First-principles data

monolayer GaSe-type GaTe on a polar monolayer of α-In2Se3, 1×1 on 1×1 cells, the polar layer strained to fit, the polar layer's dipole towards GaSe-type GaTe, which lies on its fourfold side / optB86b-vdW (remark: not checked against measurements) / interlayer binding energy 19.35 meV/Å² / interlayer spacing between the facing atomic planes 3.120 Å / electrostatic potential step (vacuum above minus below) 1.289 V
dissociative attachment process e + SiH2Cl2 → Cl + SiH2Cl⁻ in the gas phase / r2SCAN-D4//ωB97X-D3(BJ) (remark: not checked against measurements) / thermochemical threshold energy at 0 K 2.92 eV
amorphous InGaZnO4 generated with a cooling rate of 3 K/ps, In atom (neighbours O at 2.16, 2.16, 2.24 and 2.32 Å; nearest metal Zn at 3.29 Å; 1.96 Å from the defect) with the most spin in its sphere at an O vacancy (charge +1; the missing O was bonded to 1 In, 1 Ga and 1 Zn; nearest metals In at 2.0 Å, Zn at 2.0 Å, Ga at 2.6 Å, Ga at 3.2 Å and In at 3.8 Å) / HSE06 on r2SCAN geometries (remark: not checked against measurements; a learned potential made the glass; it may ionize in a larger cell; this method's Ga and In couplings were 30 to 70% too small in two measured radicals; the isotropic part lacks core polarization; this form is never the stable one in HSE06) / isotropic ¹¹⁵In hyperfine coupling 5772 MHz / principal ¹¹⁵In hyperfine value (smallest in size) 5692 MHz / principal ¹¹⁵In hyperfine value (middle in size) 5693 MHz / principal ¹¹⁵In hyperfine value (largest in size) 5933 MHz
c-silicon, C-Te pair (C_i–Te_Si), charge +2, atom: Te with 4 Si at 2.58 to 3.19 Å, part of the defect / PBEsol ΔSCF on r2SCAN geometries (remark: such values missed their lab check, which had only other elements; one k-point can split like atoms by about 0.3 eV) / core-level Te 3d binding-energy shift (relative to Te on Si's site at charge +2) -0.62 eV
CHCHCCH2O adsorbed on Ru(10-11) / rev-vdW-DF2 / net Bader charge on the adsorbate -1.07 e / work function change on adsorption (one adsorbate per 0.93 nm²) -0.60 eV / highest harmonic wavenumber of the adsorbate 2974 cm-1
4H-silicon carbide, interstitial Au, total spin moment of 0 μB in the +1 charge state and 1 μB in the 0 charge state, with a metastable structure in the +1 charge state / HSE (remark: one charge is never the lowest (negative U); such barriers missed their lab check, and real ones can be far lower) / Marcus capture barrier (electron capture at charge +1) 0.07 eV / classical capture barrier from the configuration-coordinate curves (hole capture at charge 0) 1.63 eV / Marcus capture barrier (hole capture at charge 0) 0.62 eV
Ga2O3 with an amorphous structure, O atom (bonded to 4 Ga; 3.82 Å from the defect) at interstitial H (charge -1; as a hydroxyl; nearest metals Ga at 2.3 Å, Ga at 2.5 Å, Ga at 2.6 Å, Ga at 2.9 Å and Ga at 3.2 Å) / LAK on r2SCAN geometries (remark: such values missed their lab check; a learned potential made the glass; metals trap two of the electrons, and in HSE06 such forms are almost never as stable as charge +1; includes a lasting rearrangement of the glass) / quadrupole coupling C_Q of ¹⁷O 2.59 MHz
amorphous gallium zinc oxide with an atomic Ga:Zn ratio of 1:1, Zn atom (neighbours O at 1.90, 1.91, 2.05 and 2.07 Å; nearest metal Ga at 2.81 Å; 2.26 Å from the defect) at an O vacancy (charge +1; the missing O was bonded to 1 Ga and 2 Zn; nearest metals Ga at 1.6 Å, Zn at 1.8 Å, Zn at 2.3 Å, Ga at 3.1 Å and Ga at 3.5 Å) / r²SCAN (remark: not checked against measurements; a learned potential made the glass; the isotropic part lacks core polarization; this form is never the stable one in HSE06) / isotropic ⁶⁷Zn hyperfine coupling -11.0 MHz / principal ⁶⁷Zn hyperfine value (smallest in size) -9.8 MHz / principal ⁶⁷Zn hyperfine value (middle in size) -10.4 MHz / principal ⁶⁷Zn hyperfine value (largest in size) -12.9 MHz
Co(0001) with adsorbed cyclo-C(CH3)N(CH3)SiHN(CH3) / r2SCAN+rVV10//rev-vdW-DF2 (remark: the same calculation in rev-vdW-DF2 missed its lab check) / formation energy (against CH4(g), NH3(g), SiH4(g) and H2(g)) 2.98 eV
aqueous [Ta(HPO4)(OH)3(H2O)2], distorted octahedral, singlet, ligand bound by 1 phosphoryl O, protonated at phosphoryl O; ligand, in any protonation state: phosphate / B3LYP-D4/C-PCM with no outer waters / bond length from Ta to the ligand's phosphoryl O 1.972 Å / shortest bond length from Ta to hydroxide 1.899 Å / longest bond length from Ta to hydroxide 1.912 Å / shortest bond length from Ta to water 2.192 Å / longest bond length from Ta to water 2.261 Å
pseudomorphic Rh overlayer on Hf(0001) / r2SCAN+rVV10 (remark: this method missed its lab check on wetting; the slab's magnetism may be an artefact) / energy per atom to add monolayer 1 from the unstrained bulk metal (negative if it wets) -0.90 eV / energy per atom to add monolayer 2 from the unstrained bulk metal 1.39 eV / energy per atom to add monolayer 3 from the unstrained bulk metal 0.45 eV / change in surface energy from the first monolayer, against the bulk metal -1.64 J/m² / binding energy per atom of the first monolayer against free atoms (positive if bound) 6.69 eV / energy per atom to bury the first monolayer under the substrate's top layer -0.08 eV
clean Pd(111), surface Pd atom (bonded to 9 Pd, and to Cl of the adsorbate; level with the adsorbate-free surface's top heavy atom; one of 3 alike) beside the adsorbed product of the step MoO2Cl2 → MoO2Cl* + Cl*, adsorption density 0.95 nm⁻² / RPBE ΔSCF on r2SCAN+rVV10 geometries (remark: its lab check passed, but had no case like this; the product may have lower forms) / core-level Pd 3d5/2 binding energy (from the Fermi level, calibrated to one measured line) 335.02 eV / core-level Pd 3d5/2 binding-energy shift (relative to the substrate's own line) -0.07 eV